amorphous Se$_{73}$Sb$_{27}$ by r²SCAN+rVV10 (remark: a learned potential made the glass) → average coordination number 2.41, energy of formation from the elements -0.0818 eV/atom
amorphous Te$_{44.8}$Ge$_{31}$Ga$_{13}$Se$_{11.2}$ by a learned potential → average coordination number 3.05